{"formula": "ScSbSeTe2", "sg": "Imm2", "xc": "PET-OMat-S (machine-learned potential)", "ΔE_f [eV atom⁻¹]": -0.51}
{"formula": "Mn2Fe3Pd7", "sg": "#69", "xc": "PET-OMat-S (machine-learned potential)", "remark": "not the ground state", "ΔE_f [eV atom⁻¹]": -0.11}
{"formula": "ordered PtNiGe0.5Si1.5", "sg": "#6", "xc": "DFT (LDA)", "remark": "doubtful: it includes the strain energy of another functional's geometry", "ΔE_f [eV atom⁻¹]": -0.57}
{"formula": "ordered PbZr0.5Ti0.5O3", "sg": "#87", "xc": "r2SCAN+rVV10", "ΔE_f [eV atom⁻¹]": -2.67}